Computed values

Si2 Ti1 [Fddd], free-standing (111) nanofilm (thickness 3.1 nm), slab of 50 atomic planes with two silicon-terminated surfaces, each cut 0.28 Å above the next silicon plane, indexed with a shortest and c longest | r2SCAN (remark: partly reconstructed from the ideal cut) | relaxed interlayer spacing (layers 1 and 2 from the top) 0.343 Å | relaxed interlayer spacing (layers 2 and 3 from the top) 1.026 Å | relaxed interlayer spacing (layers 3 and 4 from the top) 0.137 Å